First-principles data

ωB97M-V//ωB97X-D3(BJ) gives gas-phase bond cleavage in PdBr2⁻ yielding PdBr + Br⁻ (remark: not checked against measurements) a D(0 K) of 2.64 eV.

B2GP-PLYP-D3(BJ)//ωB97X-D3(BJ) predicts that gaseous Mo(O2CH)2 (name: bis(formato)molybdenum) (remark: not checked against measurements) has a VIE of 8.63 eV and an adiabatic ionization energy (AIE) of 7.95 eV.